DFT results

1. HfZrO4 (space group Pc), Al on Hf's site next to W on Hf's site, polar orthorhombic phase, Hf and Zr in alternate (001) planes, charge 0, spin 1/2, about C1 symmetry, nucleus: Zr with 7 O at 2.06 to 2.27 Å, 3.39 Å from the atom with the most spin: r2SCAN on HSE06 geometries (remark: hardly checked against measurements for such a metal; the isotropic part is numerically unsure by about 3 MHz; the isotropic part lacks core polarization; in a test radical the isotropic part was over 25% off the all-electron value) isotropic ⁹¹Zr hyperfine coupling a -6.92 MHz